Calculated properties

Ba1 Pd2 Sb1 Sn1 in P21/m by DFT-r2SCAN → enthalpy of formation -0.84 eV/atom
Ir2 La3 in R-3, Hf at the La position (14-fold site), 1 in 18 by HSE12s → density of states N(E) averaged over approximately EF ± 0.4 eV 0.670 states/eV per atom
ZrS (zirconium monosulfide) in P4/nmm, La at the Zr position, 1 in 16 by DFT-PBEsol → density of states N(E) averaged over approximately EF ± 0.4 eV 0.575 states/eV per atom
Sc2SiSe in Cmcm, (110) surface, 7.6 Å film by DFT-PBEsol → density of states N(E) averaged over approximately EF ± 0.2 eV 0.808 states/eV per atom
Sc8As3Te4S in R-3m, neutral Te-on-As antisite, 32-atom cell, from the pure elements by DFT-r2SCAN → ΔEf 1.00 eV
FeAl (iron monoaluminide) in Imma, (001) surface, 12.2 Å film by DFT-r2SCAN → density of states N(E) averaged over approximately EF ± 0.2 eV 0.511 states/eV per atom, spin polarization near the Fermi level -32.92 %, highest spin magnetic moment among all atomic sites 2.765 μB
Ca1 O12 Sr3 in C2 by DFT-HSE06 → calculated bandgap energy 4.66 eV
Cd1 Mg2 Se4 Zn1 in P3m1 by DFT-r2SCAN → calculated widest DOS gap near the Fermi level EF 1.832 eV, calculated highest occupied to lowest unoccupied eigenvalue gap 1.832 eV
As1 Ca1 K1(100) surface in P4/nmm, 7.6 Å film by DFT-PBEsol → surface formation energy 0.54 J m⁻²
H2MnPCO6 in C2/m by HISS → calculated widest DOS gap near the Fermi level EF 5.361 eV, calculated highest occupied to lowest unoccupied eigenvalue gap 5.361 eV, highest spin magnetic moment among all atomic sites 4.488 μB
In1 Mg2 N1 in R-3m by PET-OMat-S (machine-learned potential) → bulk modulus B0 62 GPa
ZnAl2O4 spinel in Fd-3m, Se substituting for O, 1 in 16 by DFT-r2SCAN → substitution energy E_sub 6.56 eV
Ni1 Pd3 Zn2(010) surface in Cmmm, 12.7 Å film by DFT-PBEsol → surface formation energy 1.67 J m⁻²
VNbO4 in P2/c, S substituting for O (next to 2 Nb and 1 V), 1 in 16 by vdW-DF2 → total spin moment ms of the cell 8 μB, highest spin magnetic moment among all atomic sites 1.795 μB
Al1 Cu1 Ga4 in I4/mcm, neutral Cu vacancy, 24-atom cell, from the pure elements by DFT-r2SCAN → ΔEf 0.55 eV
Br6 Tl2 Zr1 in R-3, 2D slab, 1 layer by HISS+SOC → calculated bandgap energy 4.00 eV
Cu5 Mg4 Zn1(110) surface in P4/mmm, 6.5 Å film by vdW-DF2 → workfunction 3.80 eV
Au1 Ca6 Sb2(10-10) surface in P-62m, 7.1 Å film by r2SCAN+SOC → density of states N(E) averaged over approximately EF ± 0.2 eV 0.584 states/eV per atom
Lu1 Pd1 Sn1 in P31m, Hf at the Lu position, 1 in 9 by DFT-r2SCAN → substitution energy E_sub 0.97 eV
SrSn2Te3 in C2/m, P substituting for Te (site 1 of 2), 1 in 15 by DFT-HSE06 → calculated widest DOS gap near the Fermi level EF 1.022 eV, calculated highest occupied to lowest unoccupied eigenvalue gap 0.000 eV
Ca2AgGa5 in P21/m, neutral Ag vacancy, 32-atom cell by rev-vdW-DF2 → density of states N(E) averaged over approximately EF ± 0.4 eV 0.328 states/eV per atom
Cs1 Ga1 H4(100) surface in Pnma, 9.9 Å film by vdW-DF-cx (remark: doubtful: it includes the strain energy of another functional's geometry) → surface formation energy 0.22 J m⁻²
C2 Hf4 N3 Ti1 in Immm by DFT-r2SCAN → cell parameter a 3.203 Å, unit-cell edge length b 4.530 Å, lattice parameter c 15.98 Å, mass density 11.86 g cm⁻³, mean nearest-neighbour distance 2.241 Å, smallest interatomic separation 2.205 Å
Pt4Ag, (101) film, about 10 Å thick ({531} on the underlying cubic axes), with Rh for the outermost Pt by DFT-HSE06 (remark: doubtful) → workfunction 4.57 eV
Ag1 F2 Na1 in R-3m, Mg at the Na position, 1 in 7 by DFT-r2SCAN → cell parameter a 3.205 Å, lattice parameter c 19.83 Å, average distance from the dopant site to its 6 nearest neighbors 1.985 Å, relative variation of the volume per atom -1.686 %
Hf1 O4 Sn1(010) surface in P2/c, 11.5 Å film by mTASK → calculated minimum vertical band gap 4.853 eV
Nb1 Rh1(110) surface in Pmma, 6.5 Å film by DFT-PBEsol → surface formation energy 2.84 J m⁻²
Ba1 Ni1 Si1(001) surface in Cmce, 15.0 Å film by DFT-PBEsol → density of states N(E) averaged over approximately EF ± 0.2 eV 0.836 states/eV per atom
Bi1 Ca2 Pd2(010) surface in C2/c, 8.5 Å film by r2SCAN+SOC → density of states N(E) averaged over approximately EF ± 0.2 eV 0.384 states/eV per atom
Cu1 Hf2 In1(100) surface in I4/mmm, 4.4 Å film by DFT-PBEsol → valence band maximum below the vacuum level 4.13 eV
FeCo3Ge in Cmcm, (001) surface, 7.9 Å film by r2SCAN+rVV10 → workfunction 4.78 eV
K3B6O10Cl (KBOC) in R3m, neutral B vacancy (3-fold site), 60-atom cell by HSE06+SOC (remark: doubtful: the step to a band edge, which was taken from another method's bands, may not hold here) → calculated widest DOS gap near the Fermi level EF 3.337 eV